DFT results

amorphous In82Zn13Ge5 oxide / r²SCAN+rVV10 (remark: a learned potential made the glass) / mass per unit volume: 6.623 g/cm³ / Young's modulus: 109 GPa / mean cation coordination number: 5.36 / bond length (mean): 2.127 Å / ΔEf: -1.75 eV/atom
non-crystalline indium tin zinc aluminum oxide (In0.37Sn0.26Zn0.19Al0.18O1.535) / r²SCAN+rVV10 (remark: a learned potential made the glass) / mass per unit volume: 6.102 g/cm³ / Young's modulus: 118 GPa / mean cation coordination number: 5.28 / bond length (mean): 2.053 Å / ΔEf: -1.99 eV/atom
non-crystalline SiAlON (27 at.% Si, 11.6 at.% Al, 41.8 at.% O and 19.7 at.% N) / r²SCAN+rVV10 (remark: a learned potential made the glass) / mass per unit volume: 2.780 g/cm³ / Young's modulus: 143 GPa / mean cation coordination number: 4.09 / bond length (mean): 1.718 Å / ΔEf: -2.33 eV/atom
non-crystalline tin zinc tungsten oxide (Sn0.67Zn0.26W0.07O1.81) / r²SCAN+rVV10 (remark: a learned potential made the glass) / mass per unit volume: 6.358 g/cm³ / Young's modulus: 111 GPa / mean cation coordination number: 5.43 / bond length (mean): 2.033 Å / ΔEf: -1.76 eV/atom
amorphous Si38Ge30S32 / r²SCAN+rVV10 (remark: a learned potential made the glass) / mass per unit volume: 3.179 g/cm³ / Young's modulus: 66.2 GPa / mean coordination number: 3.35 / bond length (mean): 2.329 Å / ΔEf: -0.131 eV/atom
non-crystalline GeTe / r²SCAN+rVV10 (remark: a learned potential made the glass) / mass per unit volume: 5.531 g/cm³ / Young's modulus: 29.5 GPa / mean coordination number: 3.02 / bond length (mean): 2.698 Å / ΔEf: 0.0656 eV/atom
non-crystalline As-Te-Ge (40 at.% Te and 18 at.% Ge, balance As) / r²SCAN+rVV10 (remark: a learned potential made the glass) / mass per unit volume: 5.163 g/cm³ / Young's modulus: 23.8 GPa / mean coordination number: 2.80 / bond length (mean): 2.580 Å / ΔEf: 0.0829 eV/atom
amorphous Ge28As21Se51 / r²SCAN+rVV10 (remark: a learned potential made the glass) / mass per unit volume: 4.467 g/cm³ / Young's modulus: 22.2 GPa / mean coordination number: 2.76 / bond length (mean): 2.422 Å / ΔEf: -0.115 eV/atom
non-crystalline SiMgON (27 at.% Si, 17.2 at.% Mg, 25.1 at.% O and 30.7 at.% N) / r²SCAN+rVV10 (remark: a learned potential made the glass) / mass per unit volume: 2.908 g/cm³ / Young's modulus: 155 GPa / mean cation coordination number: 4.25 / bond length (mean): 1.870 Å / ΔEf: -1.93 eV/atom
amorphous La50Al29Hf21 oxynitride with 36% N / r²SCAN+rVV10 (remark: a learned potential made the glass) / mass per unit volume: 6.291 g/cm³ / Young's modulus: 100 GPa / mean cation coordination number: 5.47 / bond length (mean): 2.275 Å / ΔEf: -2.81 eV/atom
a-Mg5Zr3Ti2 / r2SCAN meta-GGA (remark: a learned potential made the glass) / mass per unit volume: 3.769 g/cm³ / mean coordination number: 12.3 / bond length (mean): 3.122 Å / ΔEf: 0.160 eV/atom
non-crystalline tantalum barium oxide (Ta0.64Ba0.36O1.96) / r²SCAN+rVV10 (remark: a learned potential made the glass) / mass per unit volume: 6.884 g/cm³ / Young's modulus: 64.3 GPa / mean cation coordination number: 6.39 / bond length (mean): 2.337 Å / ΔEf: -3.19 eV/atom
non-crystalline tin magnesium gallium indium oxide (Sn0.46Mg0.21Ga0.18In0.15O1.625) / r²SCAN+rVV10 (remark: a learned potential made the glass) / mass per unit volume: 5.804 g/cm³ / Young's modulus: 123 GPa / mean cation coordination number: 5.36 / bond length (mean): 2.046 Å / ΔEf: -1.99 eV/atom
amorphous Ge21Si21Se31Te27 / r²SCAN+rVV10 (remark: a learned potential made the glass) / mass per unit volume: 4.315 g/cm³ / Young's modulus: 20.2 GPa / mean coordination number: 2.82 / bond length (mean): 2.490 Å / ΔEf: -0.126 eV/atom
amorphous Si53Al29Y18 oxynitride with 6% N / a learned potential / density (d): 2.996 g/cm³ / total atom concentration: 74.29 atoms/nm³ / mean cation coordination number: 4.509
amorphous Fe68B27Co5 / r2SCAN meta-GGA (remark: a learned potential made the glass) / mass per unit volume: 7.269 g/cm³ / mean coordination number: 12.1 / bond length (mean): 2.427 Å / ΔEf: -0.00924 eV/atom